DFT results

[r2SCAN+U] lead actinium nickel oxide (PbAc2NiO6) [C2/m]: mean spins with what they induce (Ni) = 2 μB
[r2SCAN+U] CrSbO5 [C2/c]: mean spins with what they induce (Cr) = 1 μB
[DFT (r2SCAN)] barium zinc iron oxide (Ba2ZnFeO6) [Fm-3m]: mean spins with what they induce (Fe) = 3.99 μB
[DFT (r2SCAN)] GdPtSbO6 [P312]: mean spins with what they induce (Gd) = 7 μB
[DFT (r2SCAN)] Cr2MnSi [Immm]: mean spins with what they induce (Cr) = 1.48 μB, mean spins with what they induce (Mn) = 0.35 μB
[DFT (r2SCAN)] silver chromium zirconium sulfide (AgCrZrS4) [P2/m]: mean spins with what they induce (Cr) = 3 μB
[r2SCAN+U+rVV10] rubidium tungsten chloride (Rb2WCl6) [C2/m]: mean spins with what they induce (W) = 2 μB
[r2SCAN+U] BaCoOsO6 [P312]: mean spins with what they induce (Os) = 1 μB